Computed values

wurtzite GaN in #186, Mo_Ga center, charge +1, 2 unpaired electrons by HSE06 (remark: from a small supercell, whose images affect the defect strongly) => distance from Mo to N (the 3 nearest N) 1.97 Å, stretching force constant between Mo and N (the 3 nearest N) 12.1 eV/Å², distance from Mo to N (the 4th nearest N) 2.02 Å, stretching force constant between Mo and N (the 4th nearest N) 10.2 eV/Å²
wurtzite AlN, Mo_Al center, charge +3 by r2SCAN => distance from Mo to N (the 3 nearest N) 1.87 Å, stretching force constant between Mo and N (the 3 nearest N) 21.0 eV/Å², distance from Mo to N (the 4th nearest N) 1.87 Å, stretching force constant between Mo and N (the 4th nearest N) 19.4 eV/Å²